compound, system, functional, remark, log10[k(250 °C)/s⁻¹] for the adsorbed precursor state reacting
amorphous SiO2 surface with an OH density of 4.1 nm⁻², "reaction [C2H3O2]* + Ru(EtCp)(dmpd) → dmpd* + [C2H3O2]Ru(EtCp)* (Ru(EtCp)(dmpd) = (2,4-dimethylpentadienyl)(ethylcyclopentadienyl)ruthenium) at a full inhibitor layer of acetic acid (bound by AcOH + OH* → C2H3O2* + H2O; 3.4 per nm²), supercell area 1.45 nm², p_gas = 10 Pa", transition-state theory on optB88-vdW//r²SCAN+rVV10, "not checked against measurements; a higher saddle may lie on the way; crowded by its periodic images; from a constrained structure, not a true saddle; one patch of a glass that a learned potential made; the slab has a lower form; with estimated vibrations", -14.4